DFT results

When a free-standing (-111) film of 6 cation layers cut from monoclinic (P21/c) Hf0.5Zr0.5O2 (Hf and Zr in alternate planes, bare, doped with 1 Be for Hf and 1 O vacancy per 44 Å² cell, dopants in the second cation layer) is calculated with r2SCAN+rVV10 (remark: this method missed its lab check; includes a move of the O vacancy to the surface), the segregation energy per Be atom from the film center, negative if favored is -0.693 eV per Be.
When a free-standing wurtzite (P6_3mc) ZnO(0001) slab with 7 cation layers (2×2 slab, 2 OH⁻ on the positive face and 2 H⁺ on the negative face, 1 Be on the Zn sublattice per 36 Å² cell, in the outermost cation layer next to the OH⁻-covered face) is calculated with one-shot HSE06 on r2SCAN+rVV10 orbitals and geometries (remark: the same calculation in r2SCAN+rVV10 missed its lab check), the segregation energy per Be atom from the film center, negative if favored is -0.299 eV per Be.
We ran LDA on r2SCAN+rVV10 geometries on a free-standing (100) film of 6 cation layers cut from polar orthorhombic (Pca21) HfO2 (polar axis c, 1×2 cell, bare, doped with 1 Be for Hf and 1 O vacancy per 51 Å² cell, dopants in the outermost cation layer) (remark: the same calculation in r2SCAN+rVV10 missed its lab check; the doped film is only metastable; the doped film is only metastable with the dopants in the middle; includes a rearrangement of a face with the dopants in the middle) and found that its segregation energy per Be atom from the film center, negative if favored is -1.897 eV per Be.